First-principles data

## Li2Sn2BrCl5 (space group #1)
PBEsol results
Debye characteristic temperature from elastic data: 165.9 K

## MgZnHf4In6 (space group C2/m)
r²SCAN+SOC results
remark: doubtful: it includes the strain energy of another functional's geometry
formation energy per atom: -0.2 eV/atom

## CaTaIr (space group #129)
PET-OMat-S (machine-learned potential) results
cell volume per atom: 24 Å³ per atom

## Al2InP3 (space group P6322)
PET-OMAD-S (machine-learned potential) results
lowest optical phonon frequency at Γ (imaginary shown as negative): 59.60 1/cm

## MgAlB4 (space group Immm)
SevenNet-l3i5 (machine-learned potential) results
formation energy per atom: -0.1 eV/atom

## YCuSSe (space group #35)
evGW0@PBEsol results
computed minimum vertical band gap: 1.836 eV

## Cs2SeF2Cl4 (space group #139), +1.5% [110] uniaxial strain
DD-RSH-CAM results
computed minimum vertical band gap: 5.238 eV

## ZrNiCuAl (space group #216), under biaxial strain of +1.5% in the (001) plane, other dimensions fixed
rev-vdW-DF2 results
average DOS within approximately ±0.2 eV of the Fermi level: 0.467 states/eV per atom
⟨vF⟩: 3.700 10⁵ m/s
strain energy: 5.984 meV atom⁻¹
average in-plane stress (σxx + σyy)/2 (tensile > 0): 4.365 GPa

## SrCaBr2 (space group #166)
vdW-DF3-opt2 results
computed Eg: 0.0 eV

## NiAgC4N4 (space group #63)
PBEsol+SOC results
total magnetic moment per atom: 0.1 μ_B/atom

## Al3BP4 (space group #160)
evGW0@r²SCAN results
computed Eg: 2.1 eV

## Hf2SnSe4Te2 (space group #12)
optPBE-vdW results
cell volume per atom: 29 Å³ per atom